{"formula": "GeO2 on Ge(001)", "case": "model's only O atom bonded to one Ge and one H in the amorphous GeO2 in a stack", "xc": "PBEsol on HSE06 geometries", "remark": "atoms' shifts narrowly missed their lab check; one small model of the interface", "initial-state O 1s binding-energy shift (relative to the mean line inside the amorphous GeO2) [eV]": -0.28}